DFT results

InGaZnO4 quenched into the amorphous state at 270 K ps⁻¹, Ga atom (bonded to 4 O; 3.15 Å from the defect) at interstitial H (charge -1; as a hydroxyl; nearest metals Zn at 2.4 Å, Zn at 2.5 Å, In at 2.7 Å, In at 2.8 Å and Ga at 3.2 Å) | r2SCAN meta-GGA (remark: such values missed their lab check; a learned potential made the glass; metals trap two of the electrons, and in HSE06 such forms are almost never as stable as charge +1) | ⁷¹Ga NMR quadrupolar coupling parameter C_Q: 15.8 MHz | quadrupolar asymmetry parameter η_Q: 0.35